First-principles data

## NiSi(010) (clean surface, Pnma indexing, b = shortest axis), C atom (in C4H9S; bonded to 3 H and C) of reacted BuSH (split into C4H9S (on Si) and H (on Si)), surface concentration Γ = 0.89 nm⁻²
r2SCAN ΔSCF on r2SCAN+rVV10 geometries results
remark: not checked against measurements; the thin slab distorts; the surface is metastable, as it has a lower form; other products may be lower
initial-state part of the C 1s shift (relative to C bonded to 3 H and C in gaseous BuSH, after adding the adsorbate-free surface's work function): 0.41 eV